{"compound": "anosovite-type tritantalum pentanitride", "system": "N-site P, crystallographic site 8f, atomic coordinates (0, 0.31, 0.07)", "method": "r2SCAN with HSE06 band edges", "remark": "further charges may be stable", "(0/4+) CTL above the VBM [eV]": 1.77, "(0/4+) CTL below the CBM [eV]": 0.46}
{"compound": "UNBr", "space_group": "P4/nmm", "method": "r2SCAN+rVV10", "E_f [eV per atom]": -1.83}
{"compound": "Cu2NiSiO5", "space_group": "C2/m, #12", "system": "(001) surface plane, terminated by Cu over 2 O and, on the other side, terminated by O over 2 Cu", "method": "r2SCAN+U", "γ_avg [J m-2]": 0.78, "offset of the empty surface band minimum below the bulk CBM [eV]": 0.70, "average tensile surface stress (τ11 + τ22)/2 [N/m]": 0.5}
{"compound": "Ca4(CN2)N2", "space_group": "Pnma", "system": "(001) surface, ending in Ca over N, from the bulk band edges", "method": "DFT-r2SCAN", "EA [eV]": -0.12}